First-principles data

## α-cristobalite SiO2(101) with 4.9 single silanols per nm², reaction O-GaCl2* + H → O-GaCl* + HCl (ligand's removal by a hydrogen atom; following O-H* + GaCl3 → O-GaCl2* + HCl; the grafted Ga is bonded to one O and one OH of the surface), 1.63 nm² cell
rev-vdW-DF2//r2SCAN+rVV10 results
remark: not checked against measurements
E_ads of the unreacted molecule (negative = bound): -0.09 eV
E(separated products) − E(separated reactants): -0.33 eV
reaction energy excluding product desorption (separated reactants to adsorbed products): -0.69 eV
desorption energy of the gaseous product: 0.37 eV